Compound & Symmetry & System & Method & Result & lab value \\
\hline
Ca3BeAl6O13 & R3m & - & DFT-r2SCAN & magnetic moment 0.00 μB per atom & - \\
InSnSb$_{9}$ & R3m & - & r2SCAN+rVV10 & magnetic moment 0.00 μB per atom & - \\
Fe$_{2}$Ni & Cmcm & - & DFT-r2SCAN & volume 11.6 Å³ per atom & - \\
BaMg$_{4}$SnBi$_{2}$ & R$\bar{3}$m & temperature: 300 & DFT-r2SCAN & lattice thermal conductivity in its best direction at 300 K by the Boltzmann equation in r2SCAN 5.21 W/(m K); mean lattice thermal conductivity with one isotope of each element at 300 K by the Boltzmann equation in r2SCAN 4.80 W/(m K); share of the heat-carrying phonons' scattering that is by four-phonon collisions at 300 K by the Boltzmann equation in r2SCAN 12.7 %; free path beyond which half of the heat is carried at 300 K by the Boltzmann equation in r2SCAN 39.8 nm; lattice thermal conductivity along a at 300 K by the Boltzmann equation in r2SCAN 5.21 W/(m K); lattice thermal conductivity along b at 300 K by the Boltzmann equation in r2SCAN 5.21 W/(m K) & - \\
Cs5SnBiP2 & P21/c & - & r2SCAN+rVV10 & formation energy -0.52 eV per atom & - \\
AlCrV2O8 & P-1 & - & r2SCAN+U & density 3.90 g/cm³; energy above competing phases 23 meV/atom & - \\
Li6Os8Ir7 & R-3m & no spin & DFT-r2SCAN & volume 13.8 Å³ per atom & - \\
InGa2N3 & Cc & - & r2SCAN+rVV10 & formation energy -0.49 eV per atom & - \\
α-Cu3V2O8 & P-1 & - & r2SCAN+U & density 4.50 g/cm³; energy above competing phases 6 meV/atom & density 4.5 g/cm³ (mcbirneyite, calculated from X-ray cell) \\
LaBiHf$_{2}$O$_{7}$ & Cc & - & DFT-HSE06 & calculated band gap 4.98 eV & - \\
ScCo$_{2}$In(311) surface & Fm$\bar{3}$m & - & DFT-r2SCAN & work function 3.93 eV & - \\
Sc$_{2}$Ir$_{5}$InB$_{2}$ & P4/mbm & - & DFT-r2SCAN & calculated band gap 0.00 eV & - \\
NaInSb$_{3}$As & Pnma & temperature: 300 & Boltzmann equation in r2SCAN & mean lattice thermal conductivity at 300 K by the Boltzmann equation in r2SCAN 0.84 W/(m K); lattice thermal conductivity in its worst direction at 300 K by the Boltzmann equation in r2SCAN 0.41 W/(m K); ratio of the best direction's lattice thermal conductivity to the worst's at 300 K by the Boltzmann equation in r2SCAN 4.19; mean width of the phonons, as a share of their frequency, at 300 K by the Boltzmann equation in r2SCAN 4.66 %; share of the lattice thermal conductivity that is tunnelling between modes at 300 K by the Boltzmann equation in r2SCAN 13.93 % & - \\
TiNbO$_{4}$ & I4$_{1}$md & - & r2SCAN+U & magnetic moment 0.00 μB per atom & - \\
AuSbSe(100) surface & Pca2$_{1}$ & - & r2SCAN+D4 & ionization energy 5.06 eV & - \\
CaRuAl$_{4}$As$_{2}$ & R$\bar{3}$m & - & DFT-r2SCAN & shear modulus 46 GPa; Young's modulus 117 GPa & - \\
TiNb$_{3}$Te$_{3}$I$_{5}$ & Cm & - & r2SCAN+rVV10 & shear modulus 18 GPa; Young's modulus 44 GPa & - \\
InBP2 & I-42d & temperature: 300, bands: hse06, carriers: holes, doping: 19 & AMSET without the carriers' screening of phonons (r2SCAN's bands fitted to HSE06's, with spin-orbit coupling) & mobility of holes at 300 K by AMSET 193 cm²/(V s); mobility of holes at 300 K by AMSET along the second-best axis 185 cm²/(V s); share of polar phonons in the pure crystal's scattering of holes at 300 K 86 %; rate at which polar phonons scatter holes in the pure crystal at 300 K 15.6 per ps; mobility with 10¹⁹ holes per cm³ at 300 K by AMSET 86 cm²/(V s); conductivity with 10¹⁹ holes per cm³ at 300 K by AMSET 138 S/cm & - \\
MoBS3 & P-3m1 & - & DD-r2SCANH with spin-orbit coupling & calculated band gap 1.64 eV & - \\
ordered ZnHf$_{0.5}$Ti$_{0.5}$N$_{2}$(010) surface & Pc & - & DFT-r2SCAN & surface energy 1.74 J/m² & - \\
SnGeTe2 & P2/m & - & r2SCAN+rVV10 & free path beyond which half of the heat is carried at 300 K by the Boltzmann equation in r2SCAN 50.4 nm; share of the heat-carrying phonons' scattering that is by four-phonon collisions at 300 K by the Boltzmann equation in r2SCAN 7.2 % & - \\
YIr$_{3}$B & Pm$\bar{3}$m & - & r2SCAN+rVV10 & formation energy -0.68 eV per atom & - \\
CsHgAlTe3 & C2/c & temperature: 300 & DFT-r2SCAN & lattice thermal conductivity in its best direction at 300 K by the Boltzmann equation in r2SCAN 0.42 W/(m K); mean lattice thermal conductivity with one isotope of each element at 300 K by the Boltzmann equation in r2SCAN 0.33 W/(m K); share of the heat-carrying phonons' scattering that is by four-phonon collisions at 300 K by the Boltzmann equation in r2SCAN 20.6 %; free path beyond which half of the heat is carried at 300 K by the Boltzmann equation in r2SCAN 5.1 nm; lattice thermal conductivity along a at 300 K by the Boltzmann equation in r2SCAN 0.40 W/(m K); lattice thermal conductivity along b at 300 K by the Boltzmann equation in r2SCAN 0.42 W/(m K) & - \\
LuHgF$_{5}$ & P6$_{3}$/m & - & PBE0 & magnetic moment 0.00 μB per atom & - \\
Zn$_{2}$Ga$_{3}$RhO$_{8}$ & R$\bar{3}$m & - & DFT-HSE06 & calculated least direct gap 3.64 eV & - \\
Sc$_{3}$GaO & Pm$\bar{3}$m & spin-orbit: if heavy & isotropic Eliashberg theory in r2SCAN & superconducting temperature by isotropic Eliashberg theory 0.3 K & - \\
CaCoTi$_{2}$O$_{6}$ & R3 & - & HSE06, on the structure from r2SCAN+U & electronic permittivity 4.62 & - \\
TaC (tantalum monocarbide) & P6$_{3}$/mmc & (10$\bar{1}$0) facet & DFT-PBEsol & work function 4.05 eV & TaC (Fm-3m): work function 3.93 eV (298 K) \\
TlBaMg$_{3}$V$_{3}$O$_{12}$ & C2/c & - & an optimally tuned hybrid (PBE-based, with a spin-orbit correction) & calculated excess of the least direct gap over the band gap, by the optimally tuned hybrid 0.08 eV & - \\
SrB$_{2}$O$_{4}$ (strontium metaborate) & Pbcn & - & DFT-HSE06 & calculated least direct gap 6.93 eV & - \\
Sn$_{5}$PoTe$_{4}$ & I4mm & - & r2SCAN+rVV10 & volume 32.4 Å³ per atom & - \\
CaAlTiN$_{3}$ & Cc & - & DFT-HSE06 & magnetic moment 0.00 μB per atom & - \\